Simulation summary

rev-vdW-DF2 gives the dissociation of adsorbed CH$_3$CH$_2$I into adsorbed CH$_3$CHI and H on Ru(0001) with 1.3 preadsorbed ethylbenzene molecules per nm² (1.59 nm² cell, PhEt: ethylbenzene) (remark: this method missed its lab check on clean surfaces' barriers; any barrier to entering the layer is left out; further bonds break past the saddle; the top lies below the separated reactants or products) a transition-state energy relative to the gas-phase reactant of -0.29 eV.
optB88-vdW//rev-vdW-DF2 gives the surface reaction HCOOH_ads → COOH_ads + H_ads on Mo(321) with 2.7 × 10¹⁴ cm⁻² of preadsorbed CH$_2$CHCH$_2$ (1.11 nm² cell) (remark: the same calculation in rev-vdW-DF2 missed its lab check on clean surfaces' barriers; the barrier may be too high, as the path starts above the reactants' lowest state; any barrier to entering the layer is left out) a transition-state energy relative to the gas-phase reactant of -1.03 eV.
r2SCAN+rVV10//rev-vdW-DF2 gives the bond-breaking step NH$_3$* → NH$_2$* + H* on fluorine-precovered rhodium (111), 11.9 F nm⁻² (1.01 nm² cell) (remark: the same calculation in rev-vdW-DF2 missed its lab check on clean surfaces' barriers; any barrier to entering the layer is left out; the slab's lower magnetic state isn't used) a transition-state energy relative to the gas-phase reactant of 0.09 eV.